Computed values

formula	symmetry	system	method	remark	result
AgCuAs₂Se₂	Pmn2₁	-	PET-OMat-S (machine-learned potential)	-	lowest ω_opt(Γ) (< 0 if imaginary) 15.93 cm^-1
AgAuS	Cmcm	-	optB88-vdW	doubtful: it relaxed to a cell whose proportions differ from the given one's by over 8%	lowest ω_opt(Γ) (< 0 if imaginary) 34.52 cm^-1
ordered Ge₀.₂₅Si₀.₇₅O₂	Immm	-	r²SCAN	-	lowest ω_opt(Γ) (< 0 if imaginary) 214.8 cm^-1
ordered Cd₀.₂Zn₀.₈O	I-4m2	-	PET-OMat-S (machine-learned potential)	-	lowest ω_opt(Γ) (< 0 if imaginary) 59.15 cm^-1
HfTiZr₂O₈	I-42m	(001) in-plane biaxial strain of +1.5%	r²SCAN	-	lowest ω_opt(Γ) (< 0 if imaginary) 94.82 cm^-1; average high-frequency dielectric constant 5.181; isotropically averaged refractive index n(λ → ∞) 2.276; birefringence Δn (n_e − n_o) -0.165
ordered Si₀.₅Ge₀.₅	P-6m2	-	GFN1-xTB (tight binding)	-	lowest ω_opt(Γ) (< 0 if imaginary) 47.78 cm^-1
clausthalite (PbSe)	-	(001) in-plane biaxial strain of +1%	PBEsol	-	lowest ω_opt(Γ) (< 0 if imaginary) 49.21 cm^-1
ordered PbTe₀.₅S₀.₅	P4/mmm	-	PBEsol	-	lowest ω_opt(Γ) (< 0 if imaginary) -70.58 cm^-1